Computed values

Task: estimate the Tersoff (force field) result for GeSi7 [Pmm2] (+1.5% shear strain between [100] and [010]).
Answer: frequency of the lowest Γ-point optical mode (negative values denote imaginary frequencies) 136.8 cm-1

Q: What does MACE-MPA-0 (machine-learned potential) give for SrCaVMnO6 [Pmmm]?
A: The frequency of the lowest Γ-point optical mode (negative values denote imaginary frequencies) is -206.7 cm-1.

Q: What does GGA-PBEsol give for a 2D form of HfSe3?
A: The frequency of the lowest Γ-point optical mode (negative values denote imaginary frequencies) is 38.34 cm-1.

Q: What does SevenNet-0 (machine-learned potential) give for CrZrCN [R3m] (remark: not the ground state)?
A: The frequency of the lowest Γ-point optical mode (negative values denote imaginary frequencies) is 110.3 cm-1.

Task: estimate the GGA-PBEsol result for 4H-Cu [P6_3/mmc] ([11-20] axis strained uniaxially by +1.5%).
Answer: frequency of the lowest Γ-point optical mode (negative values denote imaginary frequencies) 80.44 cm-1

Task: estimate the SevenNet-0 (machine-learned potential) result for Si2GeSn [P3m1] (+2% (0001) biaxial strain, out-of-plane dimension fixed).
Answer: frequency of the lowest Γ-point optical mode (negative values denote imaginary frequencies) 62.98 cm-1

In experiments on La2O3 (P-3m1), the electronic permittivity is 4 (refractive index squared).
Task: estimate the GGA-PBE result for La2O3 [P6/mmm] (initialized in the P321 phase).
Answer: frequency of the lowest Γ-point optical mode (negative values denote imaginary frequencies) 61.67 cm-1 and ε∞ (isotropic average) 3.673

Q: What does MACE-MPA-0+D3(BJ) (machine-learned potential) give for CdHg4STe4 [Imm2]?
A: The frequency of the lowest Γ-point optical mode (negative values denote imaginary frequencies) is 19.09 cm-1.